DFT results

* regular O atom near the interface of SiO2 on Si0.5Ge0.5(001) strained to Si, 0.5 Å into the amorphous SiO2 from interface 2, total charge +1, reaction: H in a bond of the channel → H on the interface's O: HISS (remark: one path at one site in one model; not checked against measurements) reaction energy 0.29 eV
* SiO2 on (001)-oriented Si (structure model 3), Si dangling bond (backed by three Si, a centre of the Pb family) near the interface, 0.9 Å into the Si from interface 1, total charge 0, reaction: Si-F → bare Si + F in a nearby bond: HISS (remark: one path at one site in one model; not checked against measurements) reaction energy 1.87 eV
* Ge DB (Ge_2Si back-bonded) near SiO2/relaxed Si0.25Ge0.75(001), 0.5 Å into the Si0.25Ge0.75 from interface 2, total charge +1, reaction: Ge-H → bare Ge + H in a nearby bond: HSE (remark: one path at one site in one model; a carrier stays in the bands, so the reacting atoms have another charge; this method missed its lab check) reaction energy 1.44 eV
* O-vacancy center near the interface of a nitrided SiO2 gate dielectric on polar-oriented 4H-SiC, 0.6 Å into the amorphous SiO2 from interface 2, the C face, (000-1), of 4H-SiC against nitrided SiO2, total charge +1, reaction: among the atoms of Si-H-C, a step that breaks C-H and forms C-Si and O-H: r²SCAN (remark: one path at one site in one model; the products have a lower arrangement; not checked against measurements) reaction energy -0.63 eV
* Si•(Si₂O) dangling bond near the SiO2/Si0.75Ge0.25(001) interface with the Si0.75Ge0.25 held to the Si in-plane lattice, 0.7 Å into the Si0.75Ge0.25 from interface 2, total charge 0, reaction: Si-F → bare Si + F in a nearby bond: RPBE (remark: one path at one site in one model; not checked against measurements) reaction energy 1.94 eV
* near-interface V_O, SiO2 on the polar faces of GaN, 3.0 Å into the amorphous SiO2 from interface 1, the Ga face, (0001), of GaN against SiO2, total charge 0, reaction: among the atoms of Si-Si + HF, a step that breaks Ga-F, Si-Si and O-H and forms Ga-H, Si-F and Si-F: RPBE (remark: one path at one site in one model; not checked against measurements) reaction energy -0.96 eV
* a Ga dangling bond (backed by three N) near the interface of SiO2 on the polar faces of Al0.25Ga0.75N, 0.6 Å into the Al0.25Ga0.75N from interface 1, the metal face, (0001), of Al0.25Ga0.75N against SiO2, total charge 0, reaction: among the atoms of Ga-H + H2O, a step that breaks Ga-H and O-H and forms Ga-O and H-H: r²SCAN (remark: one path at one site in one model; not checked against measurements) reaction energy 0.98 eV